Simulation summary

When La₂PtCuGe₄ (Amm2) is calculated with r2SCAN, the elastic constant C11 is 149 GPa, the elastic constant C12 is 59.9 GPa, the elastic constant C13 is 78.7 GPa, the elastic constant C22 is 140 GPa, the elastic constant C23 is 69.8 GPa and the elastic constant C33 is 170 GPa.
We ran r2SCAN+rVV10 on MgIn₂Te₄ (I4̄) and found that its elastic constant C11 is 37.5 GPa, its elastic constant C12 is 20.5 GPa, its elastic constant C13 is 22.8 GPa, its elastic constant C33 is 41.3 GPa, its elastic constant C44 is 20.9 GPa and its elastic constant C66 is 20.0 GPa.
When Bi₄Mn₃ScO₁₂ (C2) is calculated with r2SCAN+U, the elastic constant C44 is 44.3 GPa, the elastic constant C55 is 68.7 GPa, the elastic constant C66 is 64.9 GPa, the elastic constant C15 is 14.5 GPa, the elastic constant C25 is 5.7 GPa and the elastic constant C35 is -15.1 GPa.
We ran r2SCAN on Y₂PdAl₃ (P6₃/mmc) and found that its elastic constant C11 is 178 GPa, its elastic constant C12 is 53.2 GPa, its elastic constant C13 is 53.4 GPa, its elastic constant C33 is 180 GPa and its elastic constant C44 is 58.7 GPa.
We ran r2SCAN on HfIrZn₂ (Pmmn) and found that its elastic constant C44 is 79.6 GPa, its elastic constant C55 is 48.8 GPa and its elastic constant C66 is 66.9 GPa.
We ran r2SCAN+rVV10 on RbDyZnTe₃ (Cmcm) and found that its elastic constant C44 is 4.1 GPa, its elastic constant C55 is 19.8 GPa and its elastic constant C66 is 17.1 GPa.
When PrCuCd (P6̄2m) is calculated with r2SCAN, the elastic constant C11 is 92.9 GPa, the elastic constant C12 is 48.4 GPa, the elastic constant C13 is 61.6 GPa, the elastic constant C33 is 83.1 GPa and the elastic constant C44 is 32.5 GPa.
When EuPdIn₄ (Cmcm) is calculated with r2SCAN, the elastic constant C11 is 104 GPa, the elastic constant C12 is 34.5 GPa, the elastic constant C13 is 53.2 GPa, the elastic constant C22 is 110 GPa, the elastic constant C23 is 42.7 GPa and the elastic constant C33 is 76.2 GPa.
We ran r2SCAN on ScCoC₂ (Amm2) and found that its elastic constant C44 is 146 GPa, its elastic constant C55 is 84.6 GPa and its elastic constant C66 is 78.6 GPa.
We ran r2SCAN+rVV10 on In₃Te (Imma) and found that its elastic constant C44 is 6.4 GPa, its elastic constant C55 is 10.7 GPa and its elastic constant C66 is 2.8 GPa.
When La₃Mg₂Ge₄ (C2/m) is calculated with r2SCAN, the elastic constant C11 is 93.1 GPa, the elastic constant C12 is 54.0 GPa, the elastic constant C13 is 27.6 GPa, the elastic constant C22 is 121 GPa, the elastic constant C23 is 31.1 GPa and the elastic constant C33 is 136 GPa.
We ran r2SCAN+rVV10 on TeS₂ (C2) and found that its elastic constant C44 is 24.0 GPa, its elastic constant C55 is 13.8 GPa, its elastic constant C66 is 8.8 GPa, its elastic constant C15 is 2.4 GPa, its elastic constant C25 is -5.8 GPa and its elastic constant C35 is 3.5 GPa.
When C₆H₁₈FeHgN₄S₅Sb₂ (P1̄) is calculated with r2SCAN+rVV10, the elastic constant C45 is -0.2 GPa, the elastic constant C46 is 0.3 GPa and the elastic constant C56 is 0.8 GPa.
When Ti3Ir2Pd (P4/mmm) is calculated with r2SCAN, the elastic constant C11 is 337 GPa, the elastic constant C12 is 104 GPa, the elastic constant C13 is 173 GPa, the elastic constant C33 is 279 GPa, the elastic constant C44 is 85.0 GPa and the elastic constant C66 is 62.1 GPa.
When Fe2AsS3 (Pm) is calculated with r2SCAN, the elastic constant C11 is 284 GPa, the elastic constant C12 is 102 GPa, the elastic constant C13 is 48.9 GPa, the elastic constant C22 is 239 GPa, the elastic constant C23 is 39.3 GPa and the elastic constant C33 is 371 GPa.
We ran r2SCAN+rVV10 on Ca3Pt (Cmcm) and found that its elastic constant C44 is 13.4 GPa, its elastic constant C55 is 24.7 GPa and its elastic constant C66 is 17.7 GPa.
When Sb₄As₂Se₃ (C2/m) is calculated with r2SCAN+rVV10, the elastic constant C44 is 16.5 GPa, the elastic constant C55 is 25.2 GPa, the elastic constant C66 is 36.5 GPa, the elastic constant C15 is 12.0 GPa, the elastic constant C25 is -1.5 GPa and the elastic constant C35 is 30.2 GPa.
When Ti₂CO (R3m) is calculated with r2SCAN, the elastic constant C11 is 475 GPa, the elastic constant C12 is 116 GPa, the elastic constant C13 is 105 GPa, the elastic constant C33 is 539 GPa, the elastic constant C44 is 105 GPa and the elastic constant C14 is -12.3 GPa.
We ran r2SCAN on ScNbMn4 (R3m) and found that its elastic constant C11 is 189 GPa, its elastic constant C12 is 5.3 GPa, its elastic constant C13 is 14.9 GPa, its elastic constant C33 is 160 GPa, its elastic constant C44 is 66.6 GPa and its elastic constant C14 is 5.0 GPa.
We ran r2SCAN on NH₄Zn₄(NH₃)(PO₄)₃ (P1̄) and found that its elastic constant C44 is 20.7 GPa, its elastic constant C55 is 23.1 GPa, its elastic constant C66 is 14.5 GPa, its elastic constant C14 is 2.6 GPa, its elastic constant C15 is -0.1 GPa and its elastic constant C16 is 2.3 GPa.
We ran r2SCAN on PdCuZn₂ (P4/mmm) and found that its elastic constant C11 is 148 GPa, its elastic constant C12 is 148 GPa, its elastic constant C13 is 140 GPa, its elastic constant C33 is 161 GPa, its elastic constant C44 is 88.1 GPa and its elastic constant C66 is 88.7 GPa.
We ran r2SCAN on Ag₂Cr₃NbS₈ (C2) and found that its elastic constant C44 is 23.2 GPa, its elastic constant C55 is 22.3 GPa, its elastic constant C66 is 18.5 GPa, its elastic constant C15 is -7.3 GPa, its elastic constant C25 is 5.0 GPa and its elastic constant C35 is 0.5 GPa.
When YScO₃ (Ibca) is calculated with r2SCAN, the elastic constant C44 is 78.7 GPa, the elastic constant C55 is 79.1 GPa and the elastic constant C66 is 82.5 GPa.
We ran r2SCAN on NaSrYH₆ (P3) and found that its elastic constant C15 is 1.7 GPa.
When YbPtIn₂ (Cmcm) is calculated with r2SCAN, the elastic constant C11 is 123 GPa, the elastic constant C12 is 65.6 GPa, the elastic constant C13 is 79.8 GPa, the elastic constant C22 is 122 GPa, the elastic constant C23 is 61.2 GPa and the elastic constant C33 is 108 GPa.
When V₇P₄ (C2/m) is calculated with r2SCAN, the elastic constant C46 is 15.0 GPa.
We ran r2SCAN on Mg₈RuIr₂ (Immm) and found that its elastic constant C44 is 45.8 GPa, its elastic constant C55 is 46.1 GPa and its elastic constant C66 is 47.6 GPa.
When Ca₄AgIn₁₂ (Im3̄m) is calculated with r2SCAN, the elastic constant C11 is 77.5 GPa, the elastic constant C12 is 29.2 GPa and the elastic constant C44 is 17.7 GPa.
We ran r2SCAN on CaAgGe (Pnma) and found that its elastic constant C11 is 92.2 GPa, its elastic constant C12 is 28.2 GPa, its elastic constant C13 is 34.9 GPa, its elastic constant C22 is 135 GPa, its elastic constant C23 is 53.0 GPa and its elastic constant C33 is 121 GPa.
We ran r2SCAN on Ti₄AgGa₅ (P4/mmm) and found that its elastic constant C11 is 211 GPa, its elastic constant C12 is 57.5 GPa, its elastic constant C13 is 95.2 GPa, its elastic constant C33 is 170 GPa, its elastic constant C44 is 71.4 GPa and its elastic constant C66 is 54.1 GPa.
When SrRhPdGe2 (P4/nmm) is calculated with r2SCAN, the elastic constant C11 is 162 GPa, the elastic constant C12 is 73.4 GPa, the elastic constant C13 is 78.4 GPa, the elastic constant C33 is 137 GPa, the elastic constant C44 is 49.6 GPa and the elastic constant C66 is 54.4 GPa.
When ZnAl₈ (I4/mmm) is calculated with r2SCAN, the elastic constant C11 is 156 GPa, the elastic constant C12 is 63.4 GPa, the elastic constant C13 is 59.7 GPa, the elastic constant C33 is 158 GPa, the elastic constant C44 is 47.1 GPa and the elastic constant C66 is 41.3 GPa.